DFT (PBEsol) predicts that orthorhombic Ta₂GeTe (space group Imm2, #44) (+3% biaxial strain in the (010) plane) has a cell parameter a of 3.632 Å, a lattice constant b of 3.511 Å, a cell parameter along the c axis of 12.27 Å, a calculated density of 11.93 g/cc, a mean nearest-neighbour distance of 2.669 Å and a d_min(Ge–first shell) of 2.612 Å.
AM05 gives rhombohedral CoFeLi₂O₄ (space group R3̄m, #166) (remark: doubtful: it includes the strain energy of another functional's geometry) a ΔE relative to C2/m of -42.33 meV atom⁻¹.